Simulation summary

Within DFT-r2SCAN, Ti in the symmetric tilt Σ3(112)/[1-10] GB of fcc Cu (one solute atom per 0.63 nm²) (remark: only its sign was checked against measurements) is found to have a ΔW_sep per solute atom (Rice-Wang), solute at the most stable site of either fracture surface, negative for embrittlement of 0.10 eV and a change in work of separation per unit area (solute at its most stable site on either fracture surface) of 0.03 J m⁻².
Within DFT-r2SCAN, Ti at the Σ7 (321)[-111] symmetric tilt grain boundary in bcc Mo (one solute atom per 0.93 nm²) (remark: only its sign was checked against measurements) is found to have a ΔW_sep per solute atom (Rice-Wang), solute at the most stable site of either fracture surface, negative for embrittlement of -0.06 eV and a change in work of separation per unit area (solute at its most stable site on either fracture surface) of -0.01 J m⁻².
Within DFT-PBEsol, O at the (11-23)[1-100] symmetric tilt grain boundary in hcp Ru (one solute atom per 0.83 nm²) (remark: only its sign in r2SCAN was checked against measurements) is found to have a ΔW_sep per solute atom (Rice-Wang), solute at the most stable site of either fracture surface, negative for embrittlement of -2.61 eV.
O impurity at the Sigma 11 (113) symmetric tilt boundary about [1-10] in fcc Ir (one solute atom per 0.86 nm²) was studied in DFT-r2SCAN (remark: only its sign was checked against measurements), where its ΔW_sep per solute atom (Rice-Wang), solute at the most stable site of either fracture surface, negative for embrittlement equals -3.75 eV and its change in work of separation per unit area (solute at its most stable site on either fracture surface) equals -0.70 J m⁻².